Computed values

At the GGA-PBE level, the (001) surface of Rh3Te4 in C2/m (11.9 Å film) shows an electronic density of states near the Fermi level (within about 0.2 eV) of 0.828 states/eV per atom.
According to GGA-PBEsol, In5AlP6 in Pmm2 (remark: doubtful) has a static relative permittivity of 13.8.
At the LDA level, Nb2WMo2 in R-3m shows an electronic density of states near the Fermi level (within about 0.2 eV) of 0.529 states/eV per atom.
According to GGA-PBE, yttrium aluminum silicide (YAlSi) in Cmcm has an electronic density of states near the Fermi level (within about 0.4 eV) of 0.306 states/eV per atom.